* YAG (Y3Al5O12) [Ia-3d], In on Y's site: r2SCAN with HSE06 band edges (remark: a further charge may be stable) q_max (stable charge states) 1 e, lowest stable net charge 0.00 e
* β-Ga₂O₃ [C2/m], Kᵢ: r2SCAN with HSE06 band edges (remark: a lower state may be missing) q_max (stable charge states) 1 e, lowest stable net charge 0.00 e
* Cu2O [Pn-3m], interstitial Fe: r2SCAN with HSE06 band edges (remark: a lower state may be missing; a further charge may be stable) q_max (stable charge states) 2 e, lowest stable net charge 0.00 e
* ZnTe [F-43m], Cu on Zn's site: r2SCAN+rVV10 with HSE06 band edges (remark: this method missed its lab check) q_max (stable charge states) 0.00 e, lowest stable net charge -1 e
* α-quartz GeO2 [P3121], Cr on Ge's site: r2SCAN with HSE06 band edges (remark: this method missed its lab check) q_max (stable charge states) 2 e, lowest stable net charge -1 e
* rhombohedral NbLiO₃ [R3c], Niᵢ: DD-RSH-CAM (remark: a further charge may be stable; a lower state may be missing; this method missed its lab check) q_max (stable charge states) 4 e, lowest stable net charge 0.00 e
* h-BN [P6₃/mmc], Alᵢ: HSE (remark: a lower state may be missing; a further charge may be stable; this method missed its lab check) q_max (stable charge states) 3 e
* 2H-WSe2 [P63/mmc], Mn on W's site: HSE (remark: this method missed its lab check) q_max (stable charge states) 1 e
* zinc-blende Ge₀.₅Si₀.₅ [F-43m], Agᵢ: DD-RSH-CAM (remark: a lower state may be missing; this method missed its lab check) q_max (stable charge states) 1 e, lowest stable net charge 0.00 e
* ZrSiO4 [I41/amd], Sn on Zr's site: r2SCAN with HSE06 band edges (remark: a further charge may be stable) q_max (stable charge states) 0.00 e, lowest stable net charge -2 e
* diamond-cubic Ge [Fd-3m], Siᵢ: r2SCAN with HSE06 band edges (remark: a charge may not be stable; a lower state may be missing; this method missed its lab check) q_max (stable charge states) 2 e, lowest stable net charge 0.00 e
* orthorhombic zirconium oxide ZrO₂ [Pca2₁], Agᵢ: HSE (remark: a further charge may be stable; a lower state may be missing; the carriers may be the host's own; this method missed its lab check) q_max (stable charge states) 3 e, lowest stable net charge -1 e
* zinc-blende GaSb [F-43m], interstitial Ta: HSE (remark: a lower state may be missing; this method missed its lab check) q_max (stable charge states) 2 e, lowest stable net charge 0.00 e
* monoclinic ordered Sc₀.₁₂₅Al₀.₈₇₅N [Cm], Crᵢ, chemically ordered alloy: DD-RSH-CAM (remark: a lower state may be missing; this method missed its lab check) q_max (stable charge states) 3 e, lowest stable net charge -1 e
* cubic Sc₂O₃, As_Sc, 8a site, CN = 6 (O), d_avg = 2.12 Å: HSE (remark: a further charge may be stable) q_max (stable charge states) 2 e, lowest stable net charge 0.00 e
* CuAu-ordered GaAlAs2 [P-4m2], F on As's site, an ordered alloy: DD-RSH-CAM q_max (stable charge states) 2 e, lowest stable net charge -2 e
* monoclinic ordered Hf₀.₅Zr₀.₅O₂ [P2₁], P_O, ordered alloy, Wyckoff position 2a, neighbors: 2 Zr + 1 Hf + 1 O, mean distance 2.21 Å: HSE (remark: a further charge may be stable; not checked against measurements) q_max (stable charge states) 5 e, lowest stable net charge -1 e
* rhombohedral zinc indium gallium oxide ZnInGaO₄ [R3m], Na_Ga: DD-RSH-CAM (remark: a further charge may be stable) q_max (stable charge states) 0.00 e, lowest stable net charge -2 e
* quartz (SiO₂) [P3₂21], Bᵢ: r2SCAN with HSE06 band edges (remark: a lower state may be missing; a further charge may be stable) q_max (stable charge states) 3 e, lowest stable net charge -2 e
* monoclinic ordered Ga₀.₁₂₅Al₀.₈₇₅N [Cm], Cd_Ga, chemically ordered alloy: r2SCAN with HSE06 band edges (remark: a further charge may be stable; this method missed its lab check) q_max (stable charge states) 0.00 e, lowest stable net charge -1 e
* beta-SiC, Sc_Si: r2SCAN with HSE06 band edges (remark: a further charge may be stable; this method missed its lab check) q_max (stable charge states) 0.00 e, lowest stable net charge -1 e
* rutile TiO₂ [P4₂/mnm], C_O: r2SCAN with HSE06 band edges (remark: a charge may not be stable; a further charge may be stable) q_max (stable charge states) 6 e, lowest stable net charge -2 e
* Si2ON2 [Cmc21], interstitial Mn: r2SCAN with HSE06 band edges (remark: a lower state may be missing) q_max (stable charge states) 2 e, lowest stable net charge -3 e
* α-GeTe [R3m], Gd on Ge's site: r2SCAN+rVV10 with HSE06 band edges (remark: this method missed its lab check) q_max (stable charge states) 1 e, lowest stable net charge 0.00 e
* CH3 on S's site in free-standing monolayer 2H-WS2: HSE upper end of the range of stable charges 1 e, lower end of the range of stable charges -1 e
* GeSi3 [P-4m2], Re on Si's site, an ordered alloy, on the 1c site with 4 Si neighbours at a mean 2.36 Å: DD-RSH-CAM (remark: this method missed its lab check) q_max (stable charge states) 0.00 e, lowest stable net charge -1 e
* tetragonal PbTiO3 [P4mm], As on Ti's site: HSE (remark: this method missed its lab check) q_max (stable charge states) 1 e, lowest stable net charge -1 e
* 2H-MoSe₂, As_Mo: r2SCAN+rVV10 with HSE06 band edges (remark: a charge may not be stable; a further charge may be stable; this method missed its lab check) q_max (stable charge states) 1 e
* 2H-AlN, Wᵢ: DD-RSH-CAM (remark: a lower state may be missing; a further charge may be stable; a charge may not be stable; this method missed its lab check) q_max (stable charge states) 6 e
* B-Ta₂O₅, Sr_Ta: r2SCAN with HSE06 band edges q_max (stable charge states) 3 e, lowest stable net charge -3 e
* zinc-blende InSb [F-43m], Cuᵢ: r2SCAN+rVV10 with HSE06 band edges (remark: a lower state may be missing; this method missed its lab check) q_max (stable charge states) 1 e, lowest stable net charge 0.00 e
* rhombohedral YOF [R-3m], Ti on Y's site: HSE (remark: this method missed its lab check) q_max (stable charge states) 1 e, lowest stable net charge -1 e